Compound & System & Functional & Remark & Result \\
\hline
amorphous Ga-Zn oxide (Ga:Zn = 2:1) & Ga atom (bonded to 4 O at 1.84 to 1.95 Å), defect-free, quenched sample 8 & HSE06 on r²SCAN geometries & such values missed their lab check; a learned potential made the glass & quadrupole coupling C_Q of ⁷¹Ga 16.0 MHz \\
amorphous Ga$_{2}$O$_{3}$ & Ga atom (bonded to 4 O; to 5 O without the defect; 2.88 Å from the defect) at an O vacancy holding two H (charge +2; as one H on metal and a hydroxyl; the missing O was bonded to 3 Ga; nearest metals Ga at 1.7 Å, Ga at 2.1 Å, Ga at 2.9 Å, Ga at 3.3 Å and Ga at 3.4 Å) & HSE06 on r²SCAN geometries & such values missed their lab check; a learned potential made the glass; the sign means little, as η is near 1 & quadrupole coupling C_Q of ⁷¹Ga 29.0 MHz \\
amorphous gallium zinc oxide with an atomic Ga:Zn ratio of 5:1 & Ga atom (bonded to 5 O at 1.86 to 2.06 Å), defect-free, quenched sample 7 & r2SCAN & such values missed their lab check; a learned potential made the glass & quadrupole coupling C_Q of ⁷¹Ga -10.1 MHz; field-gradient asymmetry η 0.42 \\
amorphous gallium zinc oxide with an atomic Ga:Zn ratio of 1:1 & Ga atom (bonded to 6 O; 2.95 Å from the defect) at interstitial H (charge -1; as H on metal; nearest metals Ga at 1.6 Å, Zn at 2.1 Å, Ga at 2.9 Å, Zn at 3.0 Å and Zn at 3.3 Å) & HSE06 on r²SCAN geometries & such values missed their lab check; a learned potential made the glass; usually not the lowest form at this charge & quadrupole coupling C_Q of ⁷¹Ga 13.9 MHz \\
amorphous indium gallium oxide with an atomic In:Ga ratio of 1:5 & Ga atom (bonded to 4 O; 2.65 Å from the defect) at interstitial H (charge -1; as a hydroxyl; nearest metals Ga at 2.3 Å, Ga at 2.7 Å, Ga at 2.7 Å, Ga at 2.7 Å and In at 2.8 Å) & HSE06 on r²SCAN geometries & such values missed their lab check; a learned potential made the glass; metals trap two of the electrons, and in HSE06 such forms are almost never as stable as charge +1; includes a lasting rearrangement of the glass; the sign means little, as η is near 1 & quadrupole coupling C_Q of ⁷¹Ga -10.8 MHz \\